[r²SCAN+D3(BJ)] Nb2O2IBr3 (space group P1, #1), +2% strain applied along the [010] axis: frequency of the lowest Γ-point optical mode (negative values denote imaginary frequencies) = 63.61 cm-1
[MACE-MPA-0 (machine-learned potential)] Ba2SrMg (space group F-43m): frequency of the lowest Γ-point optical mode (negative values denote imaginary frequencies) = 63.70 cm-1
[HSE06 hybrid DFT] barium metaantimonate (BaSb2O6) (space group P4/mmm, #123), (001) plane strained biaxially by +2%: frequency of the lowest Γ-point optical mode (negative values denote imaginary frequencies) = 119.7 cm-1
[r2SCAN meta-GGA] MgCdZn2Se4 (space group R3m, #160), at the lattice parameters of MgCdZn2S4: frequency of the lowest Γ-point optical mode (negative values denote imaginary frequencies) = 10.00 cm-1, average electronic part of the relative permittivity = 5.823, static refractive index n(0) averaged over directions = 2.413
[SevenNet-l3i5+D3(BJ) (machine-learned potential)] Sb2SnSe5 (space group P1, #1): frequency of the lowest Γ-point optical mode (negative values denote imaginary frequencies) = 20.18 cm-1
[r²SCAN+D3(BJ)] Y3Si2 (space group R-3m, #166): frequency of the lowest Γ-point optical mode (negative values denote imaginary frequencies) = 75.82 cm-1
[SOGGA] IrInS (space group Pmn21): frequency of the lowest Γ-point optical mode (negative values denote imaginary frequencies) = 67.29 cm-1
[PET-OMAD-S (machine-learned potential)] CaAu2In (space group Fm-3m, #225): frequency of the lowest Γ-point optical mode (negative values denote imaginary frequencies) = 53.74 cm-1